DFT results

Within HSE06 ΔSCF on r²SCAN+rVV10 geometries, an N atom (bonded to 2 H and N; donating an H bond to O) of intact adsorbed N2H4 on hydroxylated m-ZrO₂(-111) at a bridging OH coverage of 4.5 nm⁻² (coverage 0.75 per nm²) (remark: not checked against measurements) is found to have a N 1s XPS chemical shift referenced to the N atom bonded to N and 2 H in the free N₂H₄ molecule of -0.96 eV.